{"formula": "SnSSe", "sg": "#186", "case": "isolated sheet, 4 layers", "xc": "HSEsol", "remark": "doubtful", "electron affinity [eV]": 5.83}
{"formula": "BiSbSe2Te", "case": "isolated sheet", "xc": "GGA-PBEsol", "valence band maximum below the vacuum level [eV]": 5.59}
{"formula": "WNb", "sg": "#65", "xc": "GGA-PBEsol", "electronic DOS in a window of about ±0.2 eV centered on the Fermi energy [states/eV per atom]": 0.593, "mean Fermi speed [10⁵ m/s]": 7.738}
{"formula": "β-GaS", "sg": "P63/mmc", "xc": "PBE0@PBE", "calculated minimum direct band gap [eV]": 3.411, "observed": "smallest direct gap 2.8 eV (298 K, approximate one-photon absorption edge)"}